Compound	Symmetry	Functional	Remark	N(E) within ~0.2 eV of EF [states/eV per atom]
FeCo2Si	Fm-3m, No. 225	LDA	doubtful	1.256
Pt2HfSeTe5	P3m1, No. 156	LDA	-	0.294